DFT results

Task: estimate the HSE06 hybrid DFT result for P on O's site in Cu2O [Pn-3m].
Answer: distance from the P atom to its nearest neighbour, Cu (charge 0) 2.11 Å, displacement of the P atom from the lattice site (charge 0) 0.42 Å, distance from the P atom to its nearest neighbour, Cu (charge -1) 2.12 Å and displacement of the P atom from the lattice site (charge -1) 0.32 Å